Simulation summary

PBEsol gives La$_{4}$Se$_{3}$SCl$_{4}$ (Pm, #6) (+2.4% biaxial (001) strain at constant perpendicular cell length) (remark: doubtful) a static dielectric constant ε$_{0}$ of 23.1. PBEsol gives Ba2GaNbO6 (Fm-3m) (-1.5% biaxial strain in the (111) plane) a static dielectric constant ε$_{0}$ of 28.2. r²SCAN predicts that AlAuS$_{2}$ (R-3m, #166) has a static dielectric constant ε$_{0}$ of 9.7. r²SCAN predicts that RhLiRb$_{2}$Br$_{6}$ (P-3m1, #164) (+2% uniaxial deformation along [11-20]) has a static dielectric constant ε$_{0}$ of 7.9.